- reduced-density amorphous InGaZnO$_4$ (ρ = 5.24 g cm⁻³), Zn atom (bonded to 4 O; 2.76 Å from the defect) at an O vacancy (charge +2; the missing O was bonded to 3 In and 1 Zn; nearest metals In at 2.4 Å, In at 2.6 Å, Zn at 2.8 Å, In at 3.2 Å and Zn at 3.3 Å): r2SCAN meta-GGA (remark: such values missed their lab check; a learned potential made the glass; includes a lasting rearrangement of the glass) ⁶⁷Zn quadrupole coupling constant (C_Q) 27.0 MHz, η (EFG) 0.72
- amorphous indium gallium zinc oxide with an atomic ratio of In:Ga:Zn = 1:2:1, Zn atom (bonded to 4 O; to 5 O without the defect; 2.11 Å from the defect) at an O vacancy (charge 0; the missing O was bonded to 2 Ga and 1 Zn; nearest metals Ga at 1.5 Å, Ga at 1.6 Å, Zn at 2.1 Å, Zn at 3.4 Å and Ga at 3.5 Å): r2SCAN meta-GGA (remark: such values missed their lab check; a learned potential made the glass) ⁶⁷Zn quadrupole coupling constant (C_Q) -25.3 MHz, η (EFG) 0.23